DFT results

Cu2SrSi [P63/mmc] by r2SCAN meta-GGA -> E_form -0.32 eV/atom
Hg2Zr2Hf2C3(0001) [P-3m1], slab: large by the study of adsorption in BEEF-vdW (on RPBE's structures) -> σ_BEEF-vdW(ΔE_ads(O)) 0.21 eV